Computed values

* beta-Ga2O3 in C2/m, Li on Ga's site next to a vacancy of O, charge +2, spin 1, on the Ga site with 4 O at a mean 1.84 Å and the O site with 3 Ga at a mean 1.91 Å, about Cs symmetry, nucleus: O with 3 Ga at 1.86 to 2.02 Å, 2.5 Å from the atom with the most spin, mean of 2 alike: HSE06 p-projected spin magnetization within the atom's PAW sphere 0.138 electrons
* baddeleyite-type HfO2, Mg_Hf-Cu_i complex, charge +2, spin 1/2, about C1 symmetry, nucleus: O with 3 Hf at 2.03 to 2.19 Å, 2.72 Å from the atom with the most spin: HSE06 p-projected spin magnetization within the atom's PAW sphere 0.045 electrons